Task: estimate the r2SCAN with HSE06 band edges result for a native N interstitial in gamma-Ge3N4 [Fd-3m, no. 227] (μi fixed by the host's decomposition phases) (remark: further charges may be stable).
Answer: E_form at the VBM (q = +3) 1.44 eV, E_form at the VBM (q = +2) 2.38 eV and E_form at the VBM (q = -1) 7.44 eV

Q: What does r²SCAN give for MnSn2S3 [Pnma, no. 62]?
A: The antiferromagnetic-to-paramagnetic transition temperature is 88 K.

Task: estimate the HSE06 result for a vacancy on the La sublattice in La4Zr3O12 [P1, no. 1] (1a site at (0.1, 0.27, 0.57)) (remark: further charges may be stable).
Answer: (2+/3+) triple donor level above the valence band 0.98 eV

Q: What does r²SCAN give for pyrochlore In2Ir2O7?
A: The spin-wave stiffness constant D is 417 meV Å² and the exchange stiffness parameter is 2.7 pJ/m.

Q: What does r²SCAN give for the random-alloy phase of AlxCo1−xP (x = 0.867) [F-43m, no. 216]?
A: The ΔHf is -0.6 eV per atom.

Task: estimate the r²SCAN result for CaCoIrGe2 [I-4m2, no. 119].
Answer: electric field gradient Vzz at Ir 3.21 ×10²¹ V/m², ηQ(Ir) 0.11, magnitude of the Ir quadrupole coupling constant 63.3 MHz and maximum iridium nuclear quadrupole resonance (NQR) frequency 31.7 MHz

Task: estimate the r2SCAN+rVV10 with HSE06 band edges result for the AlInAs2(112) [zincblende (110)]/Bi12GeO20(110) heterojunction (remark: this method missed its lab check).
Answer: conduction band discontinuity ΔEc (positive if higher in AlInAs2) 0.39 eV

Q: What does r²SCAN give for Mn3Cr3Te2O16 [P1, no. 1]?
A: The Weiss temperature is 0.60 K.

Task: estimate the r2SCAN + SOC result for Mn2VCl6 [C2/m, no. 12].
Answer: MAE per unit volume 0.13 MJ/m³ and magneto-crystalline anisotropy energy E_MCA 0.054 meV per magnetic atom

Task: estimate the HSE06 result for the complex formed by a vacancy on the O sublattice and a H interstitial defect in rhombohedral perovskite LaAlO3 (remark: the atom fills the vacancy; shallow levels aren't counted).
Answer: minimum stable charge 1 e

Q: What does r2SCAN+rVV10 shifted to the HSE06 gap give for ZrBrCl2 [Amm2, no. 38]?
A: The direct absorption coefficient at 589 nm is 22 per μm.

Task: estimate the r2SCAN with HSE06 band edges result for Al4GeO8 [C2/m, no. 12] (remark: only lower bounds).
Answer: n-type doping limit (E_CBM − EF) 2.10 eV

Q: What does r2SCAN + SOC give for LaSeF [P63/mmc, no. 194]?
A: The ni(900 K) is 2.5e+14 cm⁻³.

Q: What does HSE06 give for a native Sn interstitial in chalcopyrite BeSnAs2 [I-42d, no. 122] (remark: further charges may be stable)?
A: The (2+/3+) triple donor level above the valence band is 0.27 eV, the (2+/3+) triple donor level below the conduction band is 1.07 eV, the (0/2+) transition level above the valence band is 0.45 eV and the (0/2+) transition level below the conduction band is 0.89 eV.

Q: What does r2SCAN+U give for NiV(PO4)2 [P21/m, no. 11]?
A: The one-dimensional rms displacement of Ni atoms at 298 K is 0.073 angstrom, the one-dimensional rms displacement of V atoms at 298 K is 0.064 angstrom, the one-dimensional rms displacement of P atoms at 298 K is 0.064 angstrom and the one-dimensional rms displacement of O atoms at 298 K is 0.081 angstrom.

Task: estimate the r2SCAN + SOC result for MnCu4Zn [P4/mmm, no. 123].
Answer: Mn orbital magnetic moment (spin quantization axis along c) 0.013 μB and orbital moment of Mn for a-axis magnetisation 0.009 μB